Q: What does GGA-PBEsol give for B7P2Bi3Sb2 [R3m] (at 2.5 GPa) (remark: doubtful: the gap is so narrow that the bands may be crossed or inverted)?
A: The calculated band-gap energy is 0.04 eV.

Task: estimate the GGA-PBEsol result for W₂BiAuO₈ [I4̄] (remark: doubtful: two programs disagree under PBEsol).
Answer: hole effective mass (harmonic mean over directions) 4.434 m0

Task: estimate the GGA-PBEsol result for CsMg₄SbBi₂ [P4/mmm].
Answer: bulk modulus B0 23 GPa

Task: estimate the HSE06 result for In₂AgAuPd [P3m1].
Answer: mean atomic volume 20.4 A^3/atom

Task: estimate the GGA-PBEsol result for TlIn₂Hf [I4̄m2].
Answer: lowest Γ-point phonon frequency excluding acoustic modes (imaginary reported as negative) 52.34 1/cm

Q: What does LDA give for ZrAg₃NaSe₄ [P4̄3m]?
A: The mean atomic volume is 25.9 A^3/atom.

Q: What does MACE-MPA-0 (machine-learned potential) give for HfLaSrBaO₆ [Cm]?
A: The ΔHf is -3.15 eV atom⁻¹.

Q: What does r²SCAN+D3(BJ) give for Rb₂SiP₂ [Ibam]?
A: The lowest Γ-point phonon frequency excluding acoustic modes (imaginary reported as negative) is 61.48 1/cm, the mean electronic dielectric constant ε∞ is 4.977 and the long-wavelength refractive index n∞ averaged over polarisation directions is 2.231.

Q: What does r²SCAN+D3(BJ) give for 1T-VS₂ (+2.4% uniaxial strain along [11-20])?
A: The average lateral strain is -0.600 %.

Task: estimate the WC result for Ba2AgGa [R3m].
Answer: density of states N(E) averaged over approximately EF ± 0.2 eV 0.697 states/eV per atom

Q: What does r²SCAN+rVV10 give for Pd₂La₂O₃N [Fmmm] (on the lattice of La2Ni2O3N)?
A: The density of states N(E) averaged over approximately EF ± 0.2 eV is 0.184 states/eV per atom.

Task: estimate the HSEsol result for ZrSc₃ [Cmmm].
Answer: density of states N(E) averaged over approximately EF ± 0.2 eV 1.283 states/eV per atom and average band velocity magnitude at EF 2.489 10⁵ m/s

Task: estimate the LDA result for ReO₃ [P4/mmm].
Answer: density of states N(E) averaged over approximately EF ± 0.4 eV 0.206 states/eV per atom and relative energy vs. the Pm3̄m polymorph -3.40 meV/atom

Task: estimate the PET-MAD-S 1.6 (machine-learned potential) result for CsFrAt₂ [P4/mmm].
Answer: shear modulus (VRH average) 5.61 GPa, modulus of elasticity (Hill average) 13.34 GPa, C11 14.81 GPa, C12 3.08 GPa, C13 3.53 GPa and C33 14.54 GPa

Q: What does GGA-PBEsol give for Bi₂ScNaO₆ [R3]?
A: The C33 is 126.9 GPa, the C44 is 48.80 GPa, the Poisson's ratio from the Hill-averaged bulk and shear moduli is 0.303, the polycrystalline longitudinal elastic wave velocity vl is 4.891 km/s, the speed of sound (shear waves, polycrystal) is 2.598 km/s and the Debye temperature ΘD from the average sound velocity is 358.6 K.

Task: estimate the vdW-DF3-opt1 result for Sn₂SSeTe₂ [C2].
Answer: calculated band-gap energy 0.40 eV

Q: What does GGA-PBEsol give for VScO₄ [Cmcm]?
A: The shear modulus (VRH average) is 47.32 GPa, the modulus of elasticity (Hill average) is 120.3 GPa, the Poisson's ratio from the Hill-averaged bulk and shear moduli is 0.271, the polycrystalline longitudinal elastic wave velocity vl is 6.623 km/s and the speed of sound (shear waves, polycrystal) is 3.714 km/s.

Task: estimate the r²SCAN result for MoWTaN₃ [R3].
Answer: product of resistivity and electron mean free path along the c direction 6.781 10⁻¹⁶ Ω m²

Q: What does DD-PBE0 give for PtRb₂H₄ [I4/mmm] (on the lattice of K2PtH4)?
A: The calculated band-gap energy is 5.08 eV.

Q: What does PET-OMat-S (machine-learned potential) give for In₄YP₅ [I4̄m2]?
A: The mean atomic volume is 27.4 A^3/atom.

Q: What does GGA-PBEsol give for Li₄PdYb [F4̄3m]?
A: The bulk modulus B0 is 32 GPa.

Task: estimate the GGA-PBEsol result for Ba₄SbICl₄ [Cm] (+0.5% uniaxial strain along [010]).
Answer: mean atomic volume 37.1 A^3/atom

Task: estimate the PET-OMAD-S (machine-learned potential) result for Al₄RhCaSi₂ [P4/mmm].
Answer: C44 52.21 GPa, Poisson's ratio from the Hill-averaged bulk and shear moduli 0.272, polycrystalline longitudinal elastic wave velocity vl 6.436 km/s, speed of sound (shear waves, polycrystal) 3.601 km/s and Debye temperature ΘD from the average sound velocity 458.5 K

Q: What does HSE06 give for La2O2Te [I4/mmm]?
A: The calculated band-gap energy is 2.78 eV.